Calculated properties

gaseous ZrH2F⁻, triplet, anion of: fluorodihydridozirconium
functional: PBE0-D3(BJ)//ωB97X-D3(BJ)
remark: the singlet is spin-contaminated, so the true gap may differ much; a ground state's spin is unsure
E_el(S = 0) − E_el(S = 1): 0.07 eV

Cu (#225), Cl at a vacancy trap site
functional: RPBE on rescaled r2SCAN geometries
remark: not checked against measurements; the small cell strains the interstitial, raising its energy
log10 of the vacancy concentration per host atom required to trap 50% of the Cl at 100 °C: -43.5
log10 of the vacancy concentration per host atom required to trap 50% of the Cl at 400 °C: -24.7
log10 of the vacancy concentration per host atom required to trap 50% of the Cl at 800 °C: -16.0

c-Si, Zn_Si-Fe_i pair, charge state -1, total spin 3/2, approximate point group C3v
functional: HSE06
N↑ − N↓ summed over all Fe atoms: 2.82 electrons
N↑ − N↓ summed over all Si atoms: 0.15 electrons
N↑ − N↓ summed over all Zn atoms: 0.03 electrons

AlCl_ads on molybdenum (111)
functional: r2SCAN+rVV10//rev-vdW-DF2
remark: the same calculation in rev-vdW-DF2 missed its lab check on binding energies; some starts fell apart, so it may be short-lived
harmonic free energy of adsorption at 10 Pa and 200 °C: -2.93 eV
harmonic free energy of adsorption at 10 Pa and 300 °C: -2.69 eV
harmonic free energy of adsorption at 10 Pa and 400 °C: -2.45 eV

the gas-phase reaction MnCp(CO)2(PMe3) → MnCp(CO)(PMe3) + CO
functional: a collision-limit estimate on ωB97M(2)//PBE0-D3(BJ)
remark: not checked against measurements; far from the other functionals
log10 of an upper bound on the high-pressure rate constant in s⁻¹ at 200 °C: -15.6
log10 of an upper bound on the high-pressure rate constant in s⁻¹ at 300 °C: -9.5
log10 of an upper bound on the high-pressure rate constant in s⁻¹ at 400 °C: -5.1

substrate-free Hf0.5Zr0.5O2 film 6 cation layers thick, cut parallel to the (110) plane of the tetragonal P42/nmc crystal, indexed on a 3.6 × 3.6 × 5.2 Å cell, Hf and Zr in alternate planes, with 1 × (3 O replaced by 2 N) on each face per 26 Å² cell
functional: HSE06 on r2SCAN+rVV10 geometries
remark: not checked against measurements; the film left that phase as it relaxed, and what it became depends on the search
area-normalized excess energy ΔE/2A (average of both faces, relative to the crystal and free NH3 and H2O at 0 K): 4.100 J m⁻²
energy with respect to the bulk monoclinic (P21/c) phase and isolated NH3 and H2O molecules at 0 K: 1243.3 meV per cation
reaction energy per 3 O replaced by 2 N in the bare film, consuming NH3 and releasing H2O (negative if favorable): 3.747 eV
abs(E_vac(top face) − E_vac(bottom face)): 0.05 eV

In-doped tetragonal (P42/nmc) ZrO2 with In on 6.25% of cation sites and compensating vacancies on 1.56% of O sites, in-plane lattice fixed to the polar phase's (111) plane at +2% biaxial strain, most stable orientation of this phase, one Zr30In2O63 special quasirandom structure
functional: LDA
remark: the same calculation in r2SCAN+rVV10 missed its lab check; the tetragonal cell is distorted, and is tetragonal only on average
one third of the trace of the static dielectric tensor at fixed strain: 35.4
static permittivity normal to the film at fixed strain, with its fourfold axis at about 55° to the film's normal: 27.6
minimum principal static dielectric constant (clamped, constant strain): 20.6
intermediate principal clamped static permittivity ε^S: 33.7
highest principal static k value at fixed strain: 51.8

amorphous InZnO_x (In/Zn = 5/1), In atom (bonded to 5 O; to 6 O without the defect; 3.72 Å from the defect) at an O vacancy (charge +2; the missing O was bonded to 4 In; nearest metals In at 2.3 Å, In at 2.5 Å, In at 2.6 Å, In at 2.7 Å and Zn at 3.2 Å)
functional: HSE06 on r2SCAN geometries
remark: such values missed their lab check, which had only other elements; a learned potential made the glass; the sign means little, as η is near 1
¹¹⁵In NQCC (C_Q): -173 MHz

amorphous form of AlOF, top Al atom (originally bonded to 4 F and 2 O) carrying 1 C2H5 (the surface has 1 F fewer), with surface reconstruction, 1.39 nm² surface cell
functional: r2SCAN+rVV10
remark: one site of one small amorphous model
atoms-in-molecules (AIM) Bader charge of Al: 2.55 e
overall QTAIM (Bader) charge of the ligands: -0.74 e
displacement of the Al atom away from the surface: 0.07 angstrom
minimum Al-surface bond length: 1.84 angstrom
number of remaining Al–surface bonds: 5

rock salt-type Al0.75Sc0.25N:Ca,Zr (4.17% Ca, 4.17% Zr, relative to all cations), fully relaxed, single Al32Sc12Zr2Ca2N48 SQS
functional: r2SCAN+rVV10
effective coordination number (ECN) of Zr: 5.9
mean bond distance of Zr to its bonded neighbours: 2.162 angstrom
effective coordination number (ECN) of N: 5.7
mean bond distance of N to its bonded neighbours: 2.101 angstrom

the gas-phase dissociation CuCl(C2Me2) → Cu(C2Me2) + Cl, C2Me2: 2-butyne
functional: ωB97M-V//ωB97X-D3(BJ)
remark: not checked against measurements
bond strength (BDE, 0 K): 5.07 eV

H interstitial in amorphous In-Zn-O (In:Zn = 1:1), site-averaged (3 sites), 1 In around each site
functional: HSE06
remark: a learned potential made the glass; not checked against measurements; in r2SCAN it would probably ionise first at some sites; a larger cell would probably lower r2SCAN's barrier at some sites
lowest E_m for one H jump from metal to metal, charge -1: 0.88 eV

tetragonal P4mm PbTiO3(001) slab between two Rh-terminated RhAl(001) contacts held at the same potential, monodomain ferroelectric of 17 cation planes with TiO2 terminations, CsCl-type RhAl epitaxially strained to it, atomically sharp interfaces
functional: RPBE on r2SCAN+rVV10 geometries
remark: not checked against measurements; the electrode is strained by up to 7.8%; carriers spilled into the film in r2SCAN+rVV10, so barriers and fields reflect a pinned band edge, not the interface
through-thickness electric field in the film (positive along P, negative against it): -3.0 MV/cm

N on O's site in amorphous In-Ga-Zn oxide (In:Ga:Zn = 4:2:3), at an O site originally bonded to Ga at 1.85 Å, In at 2.09 Å, In at 2.14 Å
functional: HSE06
remark: a learned potential made the glass; not checked against measurements, and a related check on crystals missed; a single hole may be bound too weakly; one site in one model
donor level (+1/0) below E_c: 1.15 eV
donor level (+1/0) above E_v: 1.06 eV

α-cristobalite SiO2(101) with 4.9 Q³ silanols/nm², surface O atom (bonded to Si, and to Hf of the adsorbate; 0.3 Å below the adsorbate-free surface's top heavy atom) beside the adsorbed product of the step O-H* + HfI4 → O-HfI3* + HI, θ = 0.61 nm⁻²
functional: HSE06 ΔSCF on r2SCAN+rVV10 geometries
remark: its lab check passed, but had no case like this; the product may have lower forms
oxygen 1s ionisation energy referred to the adsorbate-free surface's vacuum level after calibration against a single measured line: 537.11 eV
O 1s binding energy shift relative to the substrate peak: -0.84 eV

silicon-doped tetragonal-phase Hf0.5Zr0.5O2 (P42/nmc), doping level 6.25% of cation sites, in-plane lattice fixed to the polar phase's (111) plane at 0% biaxial strain, most stable orientation of this phase, one Hf15Zr15Si2O64 special quasirandom structure
functional: r2SCAN+rVV10
remark: not checked against measurements; the tetragonal cell is distorted, and is tetragonal only on average
mean high-frequency relative permittivity: 4.78